crystal  case  functional  remark  energy change on moving the defect from bulk NiSi to the boundary (negative if energetically favourable) [eV]
diffusion of the Ni self-interstitial along the coincidence interface of Pnma NiSi(010) with Ta-terminated WC-type TaN(0001)  matched at 5:19 surface cells, rotated by 7.4°, TaN strained by 3.5% and -3%  r²SCAN  this method missed its lab check; an idealized interface; the defect's lowest form includes an antisite, and might come apart  -1.27